Q: What does r2SCAN give for In2VF4 (I4/mmm)?
A: The C44 is -2.48 GPa and the largest single-site spin moment (m_max) is 1.739 μB.

Task: estimate the PBEsol result for ZnLiGe (F-43m).
Answer: C44 5.99 GPa, free-carrier plasma energy averaged over all directions 8.430 eV, direction-averaged resistivity scaling figure of merit (ρ_0λ) 7.670 10⁻¹⁶ Ω m², Poisson's ratio (Voigt–Reuss–Hill average) 0.451, longitudinal sound speed in the polycrystalline material 3.348 km/s and transverse wave speed c_T in a polycrystalline solid 0.999 km/s

Q: What does MACE-MPA-0 (machine-learned potential) give for In5AlNi2Rh4 (I4/mmm)?
A: The C44 is 70.79 GPa, the Poisson's ratio (Voigt–Reuss–Hill average) is 0.353, the longitudinal sound speed in the polycrystalline material is 4.522 km/s, the transverse wave speed c_T in a polycrystalline solid is 2.157 km/s and the θ_D^el is 286.7 K.

Task: estimate the SevenNet-l3i5+D3(BJ) (machine-learned potential) result for ZnCdMgO3 (R3m).
Answer: C44 22.33 GPa, Poisson's ratio (Voigt–Reuss–Hill average) 0.388, longitudinal sound speed in the polycrystalline material 5.464 km/s, transverse wave speed c_T in a polycrystalline solid 2.337 km/s and θ_D^el 330.4 K

Task: estimate the MACE-MPA-0 (machine-learned potential) result for Al2InAsSb2 (P3m1).
Answer: C44 19.27 GPa, Poisson's ratio (Voigt–Reuss–Hill average) 0.305, calculated Vickers hardness (empirical relation) 3.307 GPa, longitudinal sound speed in the polycrystalline material 4.139 km/s, transverse wave speed c_T in a polycrystalline solid 2.192 km/s and θ_D^el 235.8 K

Task: estimate the PET-OMAD-S (machine-learned potential) result for AlMg3Ca2 (R-3m).
Answer: C44 19.88 GPa, Poisson's ratio (Voigt–Reuss–Hill average) 0.244, longitudinal sound speed in the polycrystalline material 5.488 km/s, transverse wave speed c_T in a polycrystalline solid 3.192 km/s and θ_D^el 357.5 K

Task: estimate the HSE06 result for NiZnScMg (F-43m).
Answer: C44 55.76 GPa, Poisson's ratio (Voigt–Reuss–Hill average) 0.291, longitudinal sound speed in the polycrystalline material 5.309 km/s, transverse wave speed c_T in a polycrystalline solid 2.881 km/s and θ_D^el 377.5 K

Q: What does r2SCAN give for scheelite-type scandium vanadate (I4_1/a)?
A: The C44 is 50.04 GPa, the Poisson's ratio (Voigt–Reuss–Hill average) is 0.364, the longitudinal sound speed in the polycrystalline material is 7.605 km/s, the transverse wave speed c_T in a polycrystalline solid is 3.516 km/s and the θ_D^el is 538.8 K.